{"formula": "zirconium tantalum silicide (ZrTa₂Si₆)", "sg": "C222", "xc": "r2SCAN", "elastic shear modulus [GPa]": 139.9, "modulus of elasticity in tension [GPa]": 331}
{"formula": "L12 VPt₃", "case": "spin-restricted", "xc": "PBE", "elastic shear modulus [GPa]": 97, "modulus of elasticity in tension [GPa]": 258}
{"formula": "GdPt2B", "sg": "P6222", "xc": "r2SCAN", "elastic shear modulus [GPa]": 50.4, "modulus of elasticity in tension [GPa]": 137}
{"formula": "Ni5Al3", "sg": "Cmmm", "xc": "PBE", "elastic shear modulus [GPa]": 75, "modulus of elasticity in tension [GPa]": 196, "experiment": "Young's modulus = 196 GPa"}